Calculated properties

HfO2 in Pca21, F on O's site next to Y on Hf's site, charge -1, spin 1/2, on the O site with 3 Hf at a mean 2.10 Å, about C1 symmetry, nucleus: O with 3 Hf at 2.05 to 2.17 Å and 1 Y at 2.91 Å, 2.17 Å from the atom with the most spin / DD-PBE0 on HSE06 geometries (remark: this charge is never the stable one; the electron may be partly the host's own) / isotropic ¹⁷O hyperfine coupling a -12.6 MHz / axial ¹⁷O hyperfine coupling b (A∥ = a + 2b) -5.60 MHz / quadrupole coupling eQVzz/h of ¹⁷O 1.77 MHz / net spin on the atom (in its Voronoi cell) 0.071 electrons
α-Al2O3 in R-3c, complex formed by substitutional Si on the Al site and substitutional C on the Al site, charge +1, spin 1/2, about C3 symmetry, nucleus: O with 1 C at 1.39 Å and 3 Al at 1.97 to 2.17 Å, 1.39 Å from the atom with the most spin, mean of 3 alike / DFT-HSE06 / isotropic ¹⁷O hyperfine coupling a -15.3 MHz / axial ¹⁷O hyperfine coupling b (A∥ = a + 2b) -13.6 MHz / quadrupole coupling eQVzz/h of ¹⁷O -9.03 MHz / field-gradient asymmetry η 0.25 / net spin on the atom (in its Voronoi cell) 0.067 electrons / net s spin on the atom (in its PAW sphere) 0.002 electrons